First-principles data

We ran r²SCAN+U on Rb2CoMnCl6 [R-3m] and found that its magnetization M is 0.20 μB per atom. When Ba3NiRuIrO9 [P-3m1] is calculated with r²SCAN+U, the magnetization M is 0.07 μB per atom. When TiV3Pd12 [P4/mmm] is calculated with r2SCAN, the magnetization M is 0.00 μB per atom. When C12H8CuN4O2 [P2_1] is calculated with r²SCAN+rVV10, the magnetization M is 0.04 μB per atom.